First-principles data

r2SCAN gives the (211) face of cubic V6IrSi (#200) a surface energy per unit area of 2.95 J/m^2. r²SCAN+rVV10 predicts that KAlTe2 (I4/mcm) has a net magnetic moment μ of 0.00 μ_B/atom. AMSET without the carriers' screening of phonons (r²SCAN's bands fitted to HSE06's, with spin-orbit coupling) predicts that MgHgSi2As4 (I-4) has an n-type Seebeck coefficient S (10¹⁹ cm⁻³, 600 K, AMSET) of -205 uV/K and an inverse electron lifetime due to polar phonons in the impurity-free crystal at 600 K of 34.7 per ps. r²SCAN+rVV10 gives orthorhombic TiSn2O4 (#55) an elastic shear modulus of 23.3 GPa and a Young's modulus (Y) of 62.8 GPa. r²SCAN+rVV10 gives rhombohedral Sc2GeTe (#166) an elastic shear modulus of 47 GPa and a Young's modulus (Y) of 116 GPa. r2SCAN predicts that Na8Be6Si41 (Pmm2) has a volume per atom of 19.1 Å³/atom. r2SCAN predicts that the (0001) face of hexagonal PaNi3 (#194) (spin polarization neglected) has a work function Φ of 3.85 eV. r2SCAN gives orthorhombic La6Ir3O (#36) a density ρ of 8.37 g/cm³, an energy above the convex hull of competing phases of 19 meV per atom, an E_coh of 5.97 eV per atom and a density of states at the Fermi level of 0.67 per eV per atom. HSE06 predicts that monoclinic ZnInSbTe (#9) has a calculated band gap Eg of 1.08 eV. HSE06 predicts that Tl2VO3 (Pnma) (remark: without scattering by spins) has a κL along a at 300 K (HSE06, BTE) of 0.41 W m⁻¹ K⁻¹, a lattice contribution to the thermal conductivity along b at 300 K (Boltzmann transport, HSE06 hybrid functional) of 1.11 W m⁻¹ K⁻¹, a BTE-predicted c-direction phonon thermal conductivity κph at 300 K in HSE06 of 0.38 W m⁻¹ K⁻¹, a HSE06-BTE average κ_lat at 300 K with no isotope scattering of 0.63 W m⁻¹ K⁻¹ and a lattice thermal conductivity along the most conductive direction at 300 K from the Boltzmann transport equation with HSE06 of 1.11 W m⁻¹ K⁻¹. r2SCAN predicts that cubic Ba4HfAs4 (#218) (temperature: 300) has a r2SCAN-BTE phonon thermal conductivity at 300 K, maximised over all directions of 0.93 W m⁻¹ K⁻¹, a r2SCAN-BTE orientationally averaged lattice thermal conductivity at 300 K in the isotopically pure limit of 0.93 W m⁻¹ K⁻¹, a 4-phonon to total scattering rate ratio for heat-carrying modes (phonon BTE, r2SCAN, 300 K) of 3.6 %, a thermal-conductivity-weighted median phonon mean free path at 300 K from r2SCAN BTE calculations of 71.0 nm, a r2SCAN phonon thermal conductivity in the a direction at 300 K from Boltzmann transport theory of 0.93 W m⁻¹ K⁻¹ and a κph(300 K) parallel to b from the Peierls–Boltzmann equation at the r²SCAN level of 0.93 W m⁻¹ K⁻¹. Boltzmann equation in PET-MAD, on a structure that the potential relaxed and DFT didn't predicts that Na6MgBr8 (Fm-3m) (temperature: 300) has a mean relative phonon linewidth at 300 K (BTE, machine-learning potential) of 8.12 %.